When one O2 molecule on free-standing pristine graphene is calculated with rev-vdW-DF2 on r²SCAN+rVV10 geometries (remark: r2SCAN+rVV10 missed its lab check on the few such cases measured), the physisorption binding energy Eb (negative for a bound state) is -0.121 eV.
We ran r2SCAN on an In atom (bonded to 5 O; to 6 O without the defect; 3.77 Å from the defect) at interstitial H (charge +1; as a hydroxyl; nearest metals Zn at 2.4 Å, In at 2.5 Å, Ga at 2.6 Å, Ga at 2.9 Å and In at 2.9 Å) in non-crystalline In–Ga–Zn oxide with [In]:[Ga]:[Zn] = 3:1:2 (remark: not checked against measurements; a learned potential made the glass; includes a lasting rearrangement of the glass; without the cell's charged background, about 0.2 eV higher per unit of positive charge; with the core hole its sign may differ) and found that its initial-state In 1s core-level binding energy shift relative to the In average in the defect-free film is -0.28 eV and its In 1s binding energy shift in the initial-state approximation, relative to the same atom without the defect is 0.02 eV.
We ran ωB97M-V//ωB97X-D3(BJ) on gaseous SbO2Cl (name: chlorodioxoantimony) and found that its O(2p) character of the attached electron's orbital at the anion's equilibrium geometry is 64 %, its Sb(5s) character of the attached electron's orbital at the anion's equilibrium geometry is 14 %, its Sb(5p) character of the attached electron's orbital at the anion's equilibrium geometry is 11 %, its Cl(3p) character of the attached electron's orbital at the anion's equilibrium geometry is 7 %, its weight of the relaxed anion's excess-electron orbital outside the span of the occupied free-atom shells is 4 % and its r.m.s. radius of the attached electron's orbital in the geometry-optimised anion is 1.8 Å.
We ran LAK on r²SCAN geometries on the nearest metal to an H on metal at interstitial H (charge -1) in indium zinc oxide (amorphous, 1 In per 5 Zn) (remark: such values missed their lab check; a learned potential made the glass; most sites probably have a lower form) and found that its average absolute value of e²qQ/h (C_Q) for ⁶⁷Zn at 8 such sites occupied by zinc is 22.1 MHz, its 8-site minimum of the magnitude of C_Q = eQV_zz/h for Zn-67 where the atom in question is Zn is 8.1 MHz, its upper end of the range of ⁶⁷Zn C_Q magnitudes across 8 sites occupied by zinc is 30.6 MHz and its site-to-site variation in the absolute ⁶⁷Zn quadrupole coupling constant C_Q (1σ, 8 zinc sites) is 7.9 MHz.
When C2H4 on Cl-terminated Si0.5Ge0.5(100)-(2×1), with one Cl per dimer atom (molecularly adsorbed at 0.82 per nm²) is calculated with ωB97M-V//r²SCAN+rVV10 (remark: not checked against measurements; one random arrangement of the alloy; at best metastable, as a reacted form is lower in r2SCAN+rVV10), the E_slab+ads − E_slab − E_ads,free is -0.18 eV.
We ran PBEsol + non-self-consistent spin-orbit coupling on rescaled r²SCAN geometries on a free-standing 0.78 nm thick (110) film of Mo3Si in Pm-3n (9 atomic layers, both faces Si-terminated, 300 K, current along [1-10]) (remark: not checked against measurements) and found that its ballistic conductance per unit width is 4.95 G₀/nm, its ballistic conductance per unit cross-sectional area is 0.496 ×10¹⁵ S/m², its ballistic conductance per unit area relative to bulk is 0.651 and its σ/σ_bulk (same constant τ) is 0.400.
We ran r2SCAN on an O atom (bonded to 1 In, 1 Ga and 2 Zn; 3.96 Å from the defect) at interstitial H (charge -1; as H on metal; nearest metals Zn at 1.7 Å, In at 1.9 Å, Zn at 2.8 Å, Zn at 2.9 Å and Zn at 3.2 Å) in non-crystalline In–Ga–Zn oxide with [In]:[Ga]:[Zn] = 1:3:6 (remark: not checked against measurements; a learned potential made the glass; usually not the lowest form at this charge; without the cell's charged background, about 0.2 eV higher per unit of positive charge; with the core hole its sign may differ) and found that its initial-state O 1s core-level binding energy shift relative to the O average in the defect-free film is -0.56 eV and its O 1s binding energy shift in the initial-state approximation, relative to the same atom without the defect is -0.10 eV.
We ran ωB97X-D3(BJ) on the post-reactive complex for MoF6 + Si(NH2)3 → MoF5 + SiF(NH2)3 (gas phase) (doublet; second reactant: a molecular model of a K centre, which is a threefold Si with an unpaired electron; surface modeled: silicon nitride) and found that its length of the Mo–F bond that is cleaved in the reaction is 3.77 Å, its Mo–F Mayer BO (bond cleaved in the reaction) is 0.00, its r(Si–F) for the bond made in the reaction is 1.59 Å and its Mayer bond order of the new Si–F bond made by the reaction is 1.16.
We ran LC-ωPBE-D3(BJ)/SMD//B3LYP-D4 with no outer waters on the aqueous conversion of [Zn(NH3)3(H2O)3]²⁺ (distorted octahedral, singlet) to [Zn(NH3)3(H2O)]²⁺ (tetrahedral, singlet) (balancing H2O in the liquid state) (remark: not checked against measurements) and found that its change in standard Gibbs free energy at 25 °C is -33.1 kJ/mol.
When an O atom (bonded to 3 Ga; 3.91 Å from the defect) at an O vacancy (charge 0; the missing O was bonded to 3 Ga; nearest metals Ga at 1.3 Å, Ga at 1.7 Å, Ga at 2.4 Å, Ga at 3.3 Å and Ga at 3.7 Å) in am-Ga2O3 is calculated with r2SCAN (remark: not checked against measurements; a learned potential made the glass; with the core hole its sign may differ), the initial-state O 1s core-level binding energy shift relative to the O average in the defect-free film is -0.51 eV and the O 1s binding energy shift in the initial-state approximation, relative to the same atom without the defect is -0.05 eV.
When aqueous Si-Ge scission with F⁻ as the etching species (SiH(SiH3)2-GeH3 cluster for SiGe) (3 added explicit waters, c(etchant) = 1 mol/L, direct no-adduct path instead of the lowest path located) is calculated with LC-ωPBE-D3(BJ)/SMD//B3LYP-D4 (remark: this method missed its lab check; ωB97M-V's barriers for Ge and SiGe are far above those from measured etch rates), the Gibbs energy of activation at 25 °C taken as the largest increase from the reactants or any preceding minimum is 118.8 kJ/mol.
We ran rev-vdW-DF2 on Re on W's site beside an adatom of H in free-standing monolayer 2H-WSe2 (remark: the same atoms are lower as another defect; not checked against measurements) and found that its binding energy Eb (neutral pair from neutral constituents, > 0 is attractive) is 1.04 eV.